formula, space group, system, method, result
monoclinic Ni₃Au₂CuSn₂, #6, "[100] axis strained by +2.4%, remaining dimensions unchanged", r²SCAN+SOC, density of states N(E) averaged over approximately EF ± 0.2 eV 0.550 states/eV per atom
4Hb-TaS₂, -, uniaxially strained by +3% along [11̄00], r²SCAN+D3(BJ), density of states N(E) averaged over approximately EF ± 0.4 eV 0.519 states/eV per atom; E(ε) − E(0) 9.363 meV/atom; uniaxial stress σ (positive in tension) 5.090 GPa